DFT results

## In2AlAs3 (Cmc21, #36), (110) slab, thickness t = 4.1 Å
MACE-MPA-0 (machine-learned potential) results
surface energy: 0.42 J m⁻²

## MgMnTeSe (Pmm2, #25)
DFT (PBEsol) results
cell volume per atom: 28.4 Å3/atom

## LaRhC2 (P41), neutral Rh vacancy, 32-atom cell, from the pure elements
r2SCAN meta-GGA results
ΔEf: 2.09 eV

## Pt7Cu (Fm-3m), Re substituting for Cu, 1 in 4
r2SCAN meta-GGA results
remark: doubtful
N(E) within ~0.4 eV of EF: 1.111 states/eV per atom

## Cs2RbScF6, thin film exposing the (110) face, thickness: approx. 13 Å, indexing: ordered cell
r2SCAN meta-GGA results
ionization potential: 7.45 eV

## Cu2Al3 (P-3m1, #164), Ge incorporated on the Cu sublattice (Ge_{Cu}), on 1 of 12 sublattice sites
WC results
remark: doubtful: it includes the strain energy of another functional's geometry
substitution energy: 1.68 eV

## macedonite (lead titanate)
DFT (PBEsol) results
computed largest energy gap near the Fermi level: 1.649 eV
computed energy of the lowest unoccupied state relative to the highest occupied state: 1.649 eV

## Cd7ZnS8 (Imm2, #44), neutral vacant Cd site (Va_{Cd}) (site 2 of 4), 32-site supercell
WC results
remark: doubtful: the moment doesn't fit the electron count, so bands are partly filled on this k-mesh
computed energy of the lowest unoccupied state relative to the highest occupied state: 0.000 eV

## ZrS2IBr (P-1, #2), 2D slab, 2 monolayers
TM results
EA: 4.61 eV

## Pd3V2S8, P incorporated on the S sublattice (P_{S}) (3-fold site) in a sheet, 3.12% P substitution
HSE06 hybrid DFT results
remark: doubtful
EA: 5.37 eV

## Hf6In2N (Fm-3m, #225)
DFT-LDA results
formation energy per atom: -0.68 eV/atom

## Sr2NiGe2 (C2/m, #12), (010) slab, thickness t = 6.4 Å
r²SCAN+SOC results
workfunction: 3.28 eV

## clinopyroxene CaFeGe2O6, (001) slab, thickness t = 7.8 Å
r2SCAN meta-GGA results
surface energy: 0.89 J m⁻²

## La6Sn2NO (Fm-3m, #225), C incorporated on the N sublattice (C_{N}), on 1 of 4 sublattice sites
r²SCAN+SOC results
N(E) within ~0.4 eV of EF: 0.699 states/eV per atom

## InGa5Te3Se3 (Cm, #8), 2D slab, 2 monolayers
r²SCAN+D3(BJ) results
cleavage energy: 0.29 J m⁻²

## SeS (P1), As substituting for Se (site 1 of 3), 1 in 12
HSE06+D3(BJ) results
remark: doubtful: a missing or small moment may come from starting with too little spin, or none
computed largest energy gap near the Fermi level: 1.478 eV
computed energy of the lowest unoccupied state relative to the highest occupied state: 0.000 eV

## W2Mo3Se10, S incorporated on the Se sublattice (S_{Se}) (site 2 of 5) in a sheet, on 1 of 20 sublattice sites
DFT (PBEsol) results
remark: doubtful
EA: 3.74 eV

## MgAu5Cu4 (P4/mmm, #123), (101) slab, thickness t = 12.4 Å
r²SCAN+SOC results
N(E) within ~0.2 eV of EF: 0.321 states/eV per atom

## PbMn2Cl6 (P-31m, #162), (11-20) slab, thickness t = 12.9 Å
HISS results
EA: 3.07 eV

## BaPt2Zn2 (I4/mmm, #139), (100) slab, thickness t = 4.3 Å
HSE06 hybrid DFT results
computed Eg: 0.00 eV

## TaMoRu3Pt3 (P-6m2), Ag substituting for Ru, 1 in 9
HSE06 hybrid DFT results
N(E) within ~0.4 eV of EF: 0.457 states/eV per atom

## FrTlCl3 (Fm-3m), (110) surface, 7.8 Å film
HSE06 hybrid DFT results
ionization potential: 7.05 eV

## Rh7Co2 (P-31m), neutral Rh vacancy (next to 2 Co and 10 Rh), 27-atom cell
HSE06 hybrid DFT results
remark: not the ground state
N(E) within ~0.4 eV of EF: 0.701 states/eV per atom
DOS spin polarization near EF: -22.34 %
total spin magnetic moment of the cell: 31.96 Bohr magnetons
max. atomic spin moment ms: 2.431 Bohr magnetons

## BaCaMg (I4mm, #107), neutral vacant Ba site (Va_{Ba}), vs. pure elements, 27 atoms/cell
DFT (PBEsol) results
ΔEf: 1.45 eV